First-principles data

| Formula | Symmetry | Case | Theory | Remark | Work function [eV] |
|---|---|---|---|---|---|
| orthorhombic Ba3Sr2Ca | Cmmm | (100) slab, 6.6 Å thin film | GGA-PBEsol | - | 2.42 |
| tetragonal BaMn2PAs | I4mm | (100) slab, 7.6 Å thin film | GGA-PBEsol | - | 3.67 |
| tetragonal LaPtAuSi2 | P4/nmm | (100) slab, 12.9 Å thin film | r²SCAN | - | 4.12 |
| tetragonal Co2NiAl | I-4m2 | (100) slab, 5.4 Å thin film | r²SCAN | doubtful | 4.54 |